Formula  Symmetry  Case  Functional  Remark  Result
intermetallic Zr4Al3  P6/mmm, #191  off-stoichiometric, +0.2 at.% Zr  PBEsol + transition-state theory with r²SCAN vibrations  the same calculation in r2SCAN missed its lab check on diffusion in compounds; leaves out a mechanism that could be faster; a lower path may exist  local Arrhenius slope −kB ∂ln D/∂(1/T) at 300 °C for net-transport, non-tracer D of whole formula units within the basal plane 2.34 eV; log10 D of whole formula units (D in cm²/s, net transport, not tracer) at 100 °C, perpendicular to the c axis -37.4; log10 D of whole formula units (D in cm²/s, net transport, not tracer) at 300 °C, perpendicular to the c axis -26.4; log10 D of whole formula units (D in cm²/s, net transport, not tracer) at 400 °C, perpendicular to the c axis -23.3
dissociation of adsorbed P2 into 2 adsorbed P atoms on Mo(321)  -  -  harmonic transition-state theory on r²SCAN+rVV10//rev-vdW-DF2  the same calculation in rev-vdW-DF2 missed its lab check on barriers; no saddle, as the path falls straight to the products  log10 kf(200 °C) in s⁻¹ 11.1; log10 kf(300 °C) in s⁻¹ 11.4; log10 kf(400 °C) in s⁻¹ 11.6; log10 of the reverse rate constant in s⁻¹ at 300 °C, per site at unit coverages -3.2
the reaction SiClF3* → SiF3* + Cl* on Si-terminated PtSi(011) (axes b < a < c)  -  -  harmonic transition-state theory on RPBE//rev-vdW-DF2  -  log10 of the reverse rate constant in s⁻¹ at 300 °C, per site at unit coverages -5.2; base-10 logarithm of the reactive sticking coefficient at 300 °C -12.0
amorphous In-Ga-Zn oxide (In:Ga:Zn = 5:1:3)  -  Ga atom (bonded to 4 O at 1.82 to 1.88 Å) (the higher in coupling of 2 such), defect-free, quenched sample 1  DFT-r2SCAN  such values missed their lab check; a learned potential made the glass  ⁷¹Ga quadrupole coupling C_Q (eQV_zz/h) 13.3 MHz; EFG asymmetry parameter η 0.73
SiI2OH adsorbed on Si-terminated Mo3Si(110)  -  -  optB88-vdW//rev-vdW-DF2  the same calculation in rev-vdW-DF2 missed its lab check  energy of formation from H2O(g), SiH4(g), HI(g) and H2(g) -4.29 eV
amorphous Al2O3 surface with an OH density of 7.2 nm⁻²  -  reaction MoOCl4 → MoOCl3* + Cl*, 1.11 nm² supercell, gas pressure 10 Pa  transition-state theory on r²SCAN+rVV10  this method missed its lab check on sticking probabilities; includes a surface proton's move; one patch of a glass that a learned potential made; the product can fall back, so it assumes a further step that takes 1 s; the saddle may be that of another motion; the slab has a lower form; with estimated vibrations  log10 of the net turnover frequency in s⁻¹ at 150 °C, neglecting competing reactions -1.8; log10 of the net turnover frequency in s⁻¹ at 250 °C, neglecting competing reactions -1.2; log10 of the net turnover frequency in s⁻¹ at 350 °C, neglecting competing reactions -2.7; log10 of the net turnover frequency in s⁻¹ at 450 °C, neglecting competing reactions -4.2
nickel monosilicide (NiSi)  Pnma, #62  suspended 1 nm diameter [010]-oriented nanowire, 22 atoms per unit cell, composition Ni11Si11  DFT-r2SCAN  -  mean bond-length relaxation (d_relaxed − d_ideal)/d_ideal from the ideal cut -1.9 %; maximum transverse internuclear separation d_max in the wire 8.5 Å
Ge (Fd-3m) with Tl on 0.781% of the Ge sites (3.4×10²⁰ cm⁻³)  -  periodic array of neutral dopants, at the undoped r2SCAN lattice, no spin-orbit coupling, conduction band edge taken at L  DFT-r2SCAN  not checked against measurements  ΔE_VBM (doped minus undoped, host cores aligned) 0.103 eV; valence-band-edge spectral weight after doping 90 %; atom-projected weight of Tl at the valence band edge EV 3.4 %; CBM shift upon doping, with host-core alignment 0.024 eV; band-unfolding weight of the CBM state 98 %; proportion of the CBM wavefunction residing on Tl 0.3 %